Calculated properties

With r2SCAN+U, we obtain for potassium sodium molybdenum oxide (K₂NaMoO₄) (I4̄, #82) a mean combined spin moment of each Mo atom and the polarization it induces of 1 Bohr magnetons.
Calculations on yttrium ruthenium indium silicide (Y₂Ru₅InSi₂) (P4/mbm, #127) with DFT-r2SCAN yield a mean atomic volume of 16 Å³/atom.